Computed values

When the (110) surface of Co3Pd2 [I4/mmm] (7.4 Å film) is calculated with PBEsol, the work function is 4.89 eV.